Relaxed structures from a DFT study of the ligand transfer F* + AlH(CH3)2 → H* + AlF(CH3)2, which hands H to a top Zr atom (originally bonded to 5 F and 3 O) on fluorinated monoclinic ZrO2(-111), with 18.0 F per nm²

They can include metastable forms and reference structures, such as a clean host or a free molecule. Learned potentials proposed many of the starting structures, and made any amorphous part.

A slab (AlC2F48H7O48Zr36), relaxed in r2SCAN+rVV10 with the first 48 atoms held:
142
Lattice="11.9703 0 0 -4.9808 11.1149 0 0 0 27.5" pbc="T T F"
F 9.416 1.998 6.005
F 3.769 5.708 6.004
F -1.879 9.416 6
F 6.556 1.361 6.582
F 0.907 5.067 6.582
F 7.224 8.771 6.582
F 2.499 2.951 6.812
F 8.819 6.657 6.812
F 3.168 10.36 6.813
F -0.054 2.424 6.918
F 6.268 6.127 6.92
F 0.618 9.832 6.919
F 1.662 0.015 7.116
F 7.983 3.722 7.116
F 2.332 7.427 7.116
F 10.669 0.321 7.457
F 5.018 4.027 7.456
F -0.633 7.733 7.457
Zr 9.733 2.516 7.792
Zr 4.082 6.221 7.793
Zr -1.568 9.925 7.79
O 4.276 0.652 7.855
O -1.375 4.358 7.854
O 4.945 8.062 7.856
Zr 6.382 0.217 8.083
Zr 0.73 3.923 8.081
Zr 7.05 7.628 8.082
Zr 3.832 2.529 8.253
Zr -1.818 6.235 8.253
Zr 4.502 9.94 8.254
F 8.421 0.907 8.529
F 2.77 4.612 8.528
F -2.88 8.319 8.529
Zr 0.496 0.382 8.725
Zr 6.815 4.087 8.724
Zr 1.165 7.793 8.724
F 1.828 2.098 8.913
F 8.149 5.802 8.914
F 2.499 9.507 8.915
O 5.924 2.207 8.965
O 0.273 5.912 8.964
O 6.593 9.617 8.966
O -0.662 2.122 9.224
O 5.658 5.827 9.225
O 0.008 9.533 9.225
O 8.57 3.279 9.473
O 2.92 6.984 9.473
O -2.73 10.69 9.473
O 3.852 2.968 10.201
O -1.793 6.672 10.215
O 4.523 10.369 10.2
O 6.659 0.247 10.522
O 1.01 3.959 10.542
O 7.344 7.661 10.541
O 0.229 0.28 10.842
O 6.549 3.998 10.843
O 0.889 7.697 10.849
Zr 6.219 9.432 11.14
Zr 5.547 2.035 11.15
Zr -0.097 5.733 11.174
O 4.239 0.468 11.29
Zr -0.278 2.368 11.326
O -1.403 4.165 11.314
Zr 6.04 6.081 11.328
O 4.914 7.876 11.294
Zr 0.394 9.786 11.336
O 9.714 1.729 11.538
Zr 8.61 3.529 11.529
Zr 2.954 7.245 11.547
Zr -2.681 10.958 11.518
O 4.075 5.451 11.553
O -1.572 9.148 11.575
Zr 8.444 0.16 11.753
Zr 2.804 3.88 11.771
Zr -2.832 7.558 11.781
O 1.786 1.899 12.019
O 8.106 5.608 12.032
O 2.443 9.319 12.024
O 7.313 1.954 12.38
O 1.682 5.67 12.401
O -3.967 9.362 12.411
O 4.508 2.936 12.715
O 5.178 10.33 12.694
O -1.201 6.594 12.757
O -0.285 2.581 13.379
O 6.082 6.377 13.384
O 0.454 10.17 13.389
O 8.903 3.724 13.642
O 2.589 0.044 13.658
O 3.299 7.517 13.662
O 2.376 3.669 13.889
O 3.088 11.088 13.913
O -3.256 7.38 13.983
F 0.804 7.559 13.972
Zr 1.454 1.83 14.115
Zr 7.801 5.52 14.109
Zr 2.155 9.244 14.128
F 0.167 0.054 14.186
F 6.475 3.783 14.264
F -0.079 4.941 14.4
F 5.548 1.39 14.541
F 6.259 8.764 14.502
Zr -3.56 9.403 14.575
Zr 7.71 1.997 14.659
Zr 5.125 10.741 14.715
Zr 4.403 3.363 14.751
O 4.09 5.299 14.835
Zr 1.99 5.685 14.765
Zr -1.116 7.037 14.805
O -1.523 8.977 14.771
O 9.74 1.546 14.925
Zr 4.908 7.124 15.133
Zr -0.73 10.839 15.122
Zr -1.444 3.384 15.153
F -2.373 5.425 15.339
F 3.206 1.783 15.421
F 3.892 9.243 15.451
F 6.699 5.983 15.747
F 0.353 2.267 15.761
F 0.985 9.59 15.753
H 8.548 3.294 15.89
F 0.438 6.541 16.049
F 2.859 7.088 16.015
F -2.844 10.717 15.99
F 2.038 4.451 16.243
F 7.41 1.046 16.286
F 5.325 3.21 16.425
F 7.971 8.444 16.351
F 6.084 10.566 16.374
F -1.804 7.362 16.786
F 4.551 0.145 16.931
F 5.245 7.61 16.929
F -1.179 3.868 16.962
H 8.206 5.313 17.868
Al -3.169 7.822 17.885
C 7.983 6.178 18.498
H -1.896 9.97 18.516
H 6.896 6.258 18.567
C -2.7 9.368 18.943
H -3.562 10.033 19.058
H 8.351 5.935 19.499
H -2.389 9.079 19.95

A slab (AlC2F48H7O48Zr36), relaxed in r2SCAN+rVV10 with the first 48 atoms held:
142
Lattice="11.9703 0 0 -4.9808 11.1149 0 0 0 27.5" pbc="T T F"
F 9.416 1.998 6.005
F 3.769 5.708 6.004
F -1.879 9.416 6
F 6.556 1.361 6.582
F 0.907 5.067 6.582
F 7.224 8.771 6.582
F 2.499 2.951 6.812
F 8.819 6.657 6.812
F 3.168 10.36 6.813
F -0.054 2.424 6.918
F 6.268 6.127 6.92
F 0.618 9.832 6.919
F 1.662 0.015 7.116
F 7.983 3.722 7.116
F 2.332 7.427 7.116
F 10.669 0.321 7.457
F 5.018 4.027 7.456
F -0.633 7.733 7.457
Zr 9.733 2.516 7.792
Zr 4.082 6.221 7.793
Zr -1.568 9.925 7.79
O 4.276 0.652 7.855
O -1.375 4.358 7.854
O 4.945 8.062 7.856
Zr 6.382 0.217 8.083
Zr 0.73 3.923 8.081
Zr 7.05 7.628 8.082
Zr 3.832 2.529 8.253
Zr -1.818 6.235 8.253
Zr 4.502 9.94 8.254
F 8.421 0.907 8.529
F 2.77 4.612 8.528
F -2.88 8.319 8.529
Zr 0.496 0.382 8.725
Zr 6.815 4.087 8.724
Zr 1.165 7.793 8.724
F 1.828 2.098 8.913
F 8.149 5.802 8.914
F 2.499 9.507 8.915
O 5.924 2.207 8.965
O 0.273 5.912 8.964
O 6.593 9.617 8.966
O -0.662 2.122 9.224
O 5.658 5.827 9.225
O 0.008 9.533 9.225
O 8.57 3.279 9.473
O 2.92 6.984 9.473
O -2.73 10.69 9.473
O 3.859 2.947 10.21
O -1.805 6.673 10.199
O 4.515 10.359 10.211
O 6.678 0.245 10.544
O 1.004 3.956 10.515
O 7.315 7.657 10.529
O 0.22 0.288 10.846
O 6.55 3.985 10.837
O 0.887 7.693 10.842
Zr 5.573 2.018 11.149
Zr -0.12 5.735 11.148
Zr 6.214 9.437 11.159
O 4.263 0.468 11.313
Zr -0.274 2.37 11.327
O -1.42 4.17 11.32
Zr 6.025 6.064 11.314
O 4.917 7.858 11.339
Zr 0.393 9.778 11.345
O 9.725 1.736 11.527
Zr 8.607 3.525 11.536
O 4.041 5.43 11.509
Zr 2.948 7.238 11.53
Zr -2.69 10.946 11.537
O -1.571 9.148 11.558
Zr 2.784 3.863 11.739
Zr 8.445 0.159 11.788
Zr -2.867 7.59 11.764
O 1.81 1.895 12.005
O 8.088 5.617 12.023
O 2.436 9.291 12.052
O 7.33 1.967 12.426
O 1.647 5.653 12.392
O -3.972 9.372 12.383
O 4.587 2.984 12.729
O -1.199 6.631 12.703
O 5.113 10.293 12.727
O -0.11 2.806 13.345
O 5.971 6.166 13.39
O 0.419 10.069 13.414
O 2.678 0.111 13.633
O 3.268 7.407 13.643
O 8.832 3.768 13.705
O 2.461 3.68 13.886
O -3.304 7.387 13.916
O 3.017 11.05 13.918
F 0.167 0.118 13.961
Zr 1.509 1.808 14.124
Zr 7.753 5.537 14.1
F 0.754 7.507 14.113
Zr 2.146 9.183 14.163
O 9.89 1.605 14.377
F 6.244 8.614 14.371
F -0.135 5.116 14.466
F 5.586 1.393 14.611
Zr 4.437 3.374 14.698
F 6.54 3.734 14.652
Zr 1.985 5.704 14.652
Zr -1.278 7.066 14.723
Zr 5.148 10.796 14.728
Zr 7.86 1.905 14.754
Zr -3.715 9.4 14.795
O -1.618 9.002 14.929
O 4.028 5.281 15.017
Zr -1.365 3.408 15.062
Zr 4.874 7.108 15.138
Zr -0.752 10.824 15.094
F 3.237 1.863 15.429
F 9.499 5.477 15.437
F 3.993 9.142 15.35
F 0.288 2.107 15.716
F 6.7 6.125 15.751
F 1.068 9.749 15.78
H 8.878 3.022 15.935
F 2.557 7.218 15.915
F -2.924 10.902 15.945
F 6.565 10.289 16.073
F 8.813 0.43 16.171
F 1.685 4.617 16.196
F -0.259 6.863 16.34
F 8.221 8.252 16.314
F 6.941 1.961 16.622
F 4.906 3.373 16.734
F 4.485 0.188 16.91
F -1.086 3.815 16.888
F 4.997 7.432 16.991
H 8.057 4.655 17.534
Al 6.172 2.914 17.972
C 7.307 4.452 18.303
H 6.733 5.375 18.433
H 4.334 1.624 19.187
H 7.865 4.296 19.231
H 5.855 0.769 19.304
C 5.408 1.766 19.323
H 5.565 2.176 20.324

A slab (F47HO48Zr36), relaxed in r2SCAN+rVV10 with the first 48 atoms held:
132
Lattice="11.9703 0 0 -4.9808 11.1149 0 0 0 27.5" pbc="T T F"
F 9.416 1.998 6.005
F 3.769 5.708 6.004
F -1.879 9.416 6
F 6.556 1.361 6.582
F 0.907 5.067 6.582
F 7.224 8.771 6.582
F 2.499 2.951 6.812
F 8.819 6.657 6.812
F 3.168 10.36 6.813
F -0.054 2.424 6.918
F 6.268 6.127 6.92
F 0.618 9.832 6.919
F 1.662 0.015 7.116
F 7.983 3.722 7.116
F 2.332 7.427 7.116
F 10.669 0.321 7.457
F 5.018 4.027 7.456
F -0.633 7.733 7.457
Zr 9.733 2.516 7.792
Zr 4.082 6.221 7.793
Zr -1.568 9.925 7.79
O 4.276 0.652 7.855
O -1.375 4.358 7.854
O 4.945 8.062 7.856
Zr 6.382 0.217 8.083
Zr 0.73 3.923 8.081
Zr 7.05 7.628 8.082
Zr 3.832 2.529 8.253
Zr -1.818 6.235 8.253
Zr 4.502 9.94 8.254
F 8.421 0.907 8.529
F 2.77 4.612 8.528
F -2.88 8.319 8.529
Zr 0.496 0.382 8.725
Zr 6.815 4.087 8.724
Zr 1.165 7.793 8.724
F 1.828 2.098 8.913
F 8.149 5.802 8.914
F 2.499 9.507 8.915
O 5.924 2.207 8.965
O 0.273 5.912 8.964
O 6.593 9.617 8.966
O -0.662 2.122 9.224
O 5.658 5.827 9.225
O 0.008 9.533 9.225
O 8.57 3.279 9.473
O 2.92 6.984 9.473
O -2.73 10.69 9.473
O 3.847 2.963 10.208
O -1.795 6.669 10.199
O 4.52 10.372 10.196
O 6.656 0.248 10.521
O 1.012 3.952 10.534
O 7.328 7.644 10.505
O 0.224 0.288 10.841
O 6.548 3.994 10.84
O 0.892 7.696 10.844
Zr -0.086 5.723 11.133
Zr 6.237 9.423 11.116
Zr 5.538 2.035 11.152
O 4.247 0.463 11.314
Zr -0.278 2.364 11.342
O -1.403 4.167 11.312
Zr 6.027 6.064 11.323
O 4.926 7.869 11.307
Zr 0.388 9.78 11.346
Zr 8.613 3.535 11.53
O 4.058 5.447 11.539
Zr 2.954 7.25 11.546
Zr -2.693 10.949 11.549
O 9.713 1.73 11.563
O -1.57 9.144 11.578
Zr 8.418 0.16 11.737
Zr -2.874 7.586 11.744
Zr 2.792 3.879 11.784
O 1.787 1.903 12.034
O 8.097 5.612 12.031
O 2.438 9.322 12.036
O 7.314 1.961 12.385
O 1.669 5.668 12.4
O -3.978 9.357 12.357
O 4.518 2.964 12.721
O -1.186 6.627 12.687
O 5.154 10.323 12.665
O -0.264 2.615 13.393
O 6.024 6.246 13.397
O 0.443 10.103 13.417
O 3.343 7.527 13.639
O 2.65 0.067 13.664
O 8.93 3.754 13.667
O 2.378 3.683 13.925
O -3.264 7.39 13.903
O 3.102 11.078 13.912
F 0.182 0.08 13.961
F 0.809 7.537 13.972
Zr 1.483 1.811 14.137
Zr 7.794 5.529 14.119
Zr 2.169 9.222 14.168
F 6.507 3.756 14.306
F 6.232 8.645 14.344
F -0.139 4.978 14.367
F 5.562 1.381 14.538
Zr -1.196 7.055 14.635
Zr 5.187 10.726 14.607
Zr 7.73 1.969 14.674
Zr 4.422 3.379 14.749
Zr 1.903 5.694 14.791
Zr -3.683 9.379 14.799
O 9.778 1.502 14.955
O 3.981 5.302 15
O -1.573 8.954 14.977
Zr 4.878 7.098 15.113
Zr -0.741 10.822 15.124
Zr -1.432 3.378 15.154
F 3.228 1.828 15.438
F -2.402 5.534 15.434
F 3.98 9.276 15.45
F 0.336 2.194 15.766
F 6.686 5.988 15.755
F 1.032 9.648 15.779
H 8.594 3.259 15.901
F 2.644 7.25 15.917
F -2.902 10.833 15.994
F 0.137 6.642 16.074
F 6.533 10.299 16.051
F 7.407 1.059 16.31
F 1.743 4.545 16.292
F 8.16 8.219 16.297
F 5.316 3.211 16.435
F 4.51 0.153 16.932
F 5.116 7.537 16.93
F -1.146 3.871 16.952
